Calculated properties

lanthanum palladium sulfide La₄PdS₇ in C2/m, #12
functional: HSE06
calculated minimum vertical gap between the valence and conduction bands: 0.82 eV
calculated band gap with SOC: 0.57 eV
calculated SOC-corrected minimum direct gap: 0.83 eV

RbSc(SeO3)(SeO4) in R-3m
functional: r2SCAN
shear modulus: 17.8 GPa
Young's modulus E: 45.3 GPa
Poisson coefficient: 0.27
theoretical density: 3.62 g/cm^3
bulk modulus under hydrostatic loading: 20.9 GPa
elastic anisotropy index Aᵁ: 6.1

strontium ruthenium palladium nitride Sr₂RuPdN in P4/mmm, #123
functional: r2SCAN
Ru quadrupolar coupling constant CQ (absolute value): 248 MHz
highest ν_NQR(Ru): 74.4 MHz
main component Vzz of the EFG tensor at N: -5.64 ×10²¹ V/m²
N-site field-gradient asymmetry parameter: 0.00
N quadrupolar coupling constant CQ (absolute value): 2.79 MHz
highest ν_NQR(N): 2.09 MHz

Y₃IrPd₂In₃ intermetallic in P-62m, #189
functional: r2SCAN
N(EF) with SOC: 0.72 per eV per atom

nickel silver antimonide NiAgSb₆ in C2/m, #12, 121Sb Mössbauer effect
functional: r²SCAN+rVV10
site-averaged isomer shift δIS (rel. to InSb): -1.87 mm/s

Y2CrN3 in Immm
functional: r2SCAN
Y 4d contribution to N(EF) in states per eV per Y atom: 0.078
Cr 3d contribution to N(EF) in states per eV per Cr atom: 0.45
N 2p contribution to N(EF) in states per eV per N atom: 0.12

TiNb₆In₂ intermetallic in C2/m, #12
functional: r2SCAN
ΔEf: 0.0 eV per atom

barium thorium oxide Ba₂ThO₄ in Pbam, #55
functional: r2SCAN
shortest Th–O bond length: 2.28 angstrom
shortest Ba–O bond length: 2.67 angstrom

holmium ruthenium phosphide HoRu₂P₂ in I4/mmm, #139
functional: r2SCAN
absorption cross section per unit volume of a small sphere in water from 400 to 700 nm: 16 μm²/μm³
absorption cross section per unit volume of a small sphere in water from 700 to 1350 nm: 5.8 μm²/μm³

BaGeS₃ in P2₁/c, #14
functional: r²SCAN+rVV10
incompressibility: 38 GPa

V₅W₂Cr₂ intermetallic in P-1, #2
functional: r2SCAN
main component Vzz of the EFG tensor at W: -7.82 ×10²¹ V/m²
W-site field-gradient asymmetry parameter: 0.42
main component Vzz of the EFG tensor at Cr: 0.55 ×10²¹ V/m²
Cr-site field-gradient asymmetry parameter: 0.29
Cr quadrupolar coupling constant CQ (absolute value): 2.01 MHz
highest ν_NQR(Cr): 1.02 MHz

ScAs₃O₉ in Cc, #9
functional: r2SCAN
electron band mass: 0.66 m0

PtGeS in Pca2₁, #29
functional: r²SCAN shifted to the HSE06 gap
n(0): 3.84
ε∞: 14.8
n at 589 nm: 5.03
double refraction at long wavelengths: 0.027
optical birefringence at 589 nm: 0.169
direct absorption onset at α = 1 μm⁻¹: 1.96 eV

Ag₂PO₄ in P-1, #2
functional: HSE06
calculated E_gap: 0.8 eV

TmSrSi₄N₇ in P6₃mc, #186
functional: r²SCAN shifted to the HSE06 gap
remark: 4f levels left out
direct absorption onset at α = 1 μm⁻¹: 4.74 eV
calculated absorption onset energy minus bandgap: 0.44 eV
direct absorption onset at α = 10 μm⁻¹: 5.39 eV
direct-transition absorption coefficient α(589 nm): 0.00 per μm
maximum theoretical PV efficiency for a 0.5-micrometer-thick absorber (direct absorption only): 0.0 %

TmSeF in Pnma, #62
functional: HSE06
remark: 4f levels left out
calculated E_gap: 3.8 eV

strontium rhodium iridium silicide Sr₂RhIrSi₂ in P-4m2, #115
functional: r²SCAN+rVV10
interband ε2 at 3 eV: 6.0
interband ε2 at 5 eV: 4.1

strontium palladium silicide Sr₂Pd₄Si₃ in Cmce, #64
functional: r2SCAN
average QTAIM atomic volume of Sr: 17.0 Å³
average QTAIM atomic volume of Pd: 20.2 Å³
average QTAIM atomic volume of Si: 16.7 Å³

cesium cobalt manganese chloride CsCoMnCl₆ in C2, #5
functional: r²SCAN+U+rVV10
DOS effective mass md* of the conduction band: 7.3 m0
electron effective density of states (Nc) at 300 K: 4.9e+20 per cm³
gap to the next-higher conduction band in the same spin channel: 2.27 eV
effective mass of holes: 24 m0
hole DOS mass mdh: 10 m0
effective valence band density of states (300 K): 8e+20 per cm³

Y₂PtGa₃ intermetallic in Cm, #8
functional: r2SCAN
elastic constant C11: 174 GPa
elastic constant C12: 67.7 GPa
elastic constant C13: 48.5 GPa
elastic constant C22: 167 GPa
elastic constant C23: 82.6 GPa
elastic constant C33: 156 GPa

Ca3RhO6 in R-3
functional: r2SCAN
elastic constant C11: 191 GPa
elastic constant C12: 75.4 GPa
elastic constant C13: 86.0 GPa
elastic constant C33: 146 GPa
elastic constant C44: 41.2 GPa
elastic constant C14: 0.5 GPa

Ta3TeI4Cl3 in P3m1
functional: r2SCAN
bandgap (r2SCAN, SOC not included): 0.98 eV

TaRuIrPt intermetallic in Pmmm, #47
functional: r2SCAN
average Bader charge of Ta: 1.70 e
average Bader charge of Ru: -0.17 e
average Bader charge of Ir: -0.71 e
average Bader charge of Pt: -0.83 e

calcium lanthanum molybdenum oxide CaLaMo₂O₈ in I-4, #82
functional: r²SCAN+U
elastic constant C11: 172 GPa
elastic constant C12: 97.2 GPa
elastic constant C13: 56.4 GPa
elastic constant C33: 136 GPa
elastic constant C44: 33.0 GPa
elastic constant C66: 31.2 GPa

iron zirconium bromide FeZrBr₇ in Pc, #7
functional: r²SCAN+U+rVV10
occupation n_3d per Fe atom: 5.9
occupied Fe 3d band center relative to the valence band maximum: -5.53 eV
occupation n_4d per Zr atom: 2.6
occupation n_4p per Br atom: 5.3
occupied Br 4p band center relative to the valence band maximum: -1.47 eV

Sr3Ir2Sb4 in C2/m
functional: HSE06
calculated band gap with SOC: 0.00 eV

La₂Cu₄AgGa₃ intermetallic in P-4m2, #115
functional: r2SCAN
Fermi-level density of states: 0.56 per eV per atom

GdI₃·9H₂O in Pmmn, #59
functional: r²SCAN + spin-orbit coupling
μ₀M_spin: 0.21 T

LuSeO₃Cl in Pnma, #62
functional: r²SCAN + spin-orbit coupling
Eg (r2SCAN+SOC): 4.90 eV

CsTcF5 in Imma
functional: r2SCAN
DOS effective mass md* of the conduction band: 4.4 m0
electron effective density of states (Nc) at 300 K: 2.3e+20 per cm³
gap to the next-higher conduction band in the same spin channel: 0.33 eV
hole DOS mass mdh: 38 m0
effective valence band density of states (300 K): 5.9e+21 per cm³
E(VB) − E(VB−1) in the spin channel of the valence-band maximum: 0.56 eV

La₂Cu₄ZnGa₃ intermetallic in P-4m2, #115
functional: r2SCAN
occupation n_3d per Zn atom: 10
occupied Zn 3d band center relative to the Fermi level: -7.35 eV
occupation n_4s per Ga atom: 1.3
occupied Ga 4s band center relative to the Fermi level: -6.35 eV
occupation n_4p per Ga atom: 2.6
occupied Ga 4p band center relative to the Fermi level: -2.29 eV

Sc₄Co₂Sn₅ intermetallic in P2/m, #10
functional: r2SCAN
main component Vzz of the EFG tensor at Co: 6.30 ×10²¹ V/m²
Co-site field-gradient asymmetry parameter: 0.71
Co quadrupolar coupling constant CQ (absolute value): 64.0 MHz
highest ν_NQR(Co): 13.0 MHz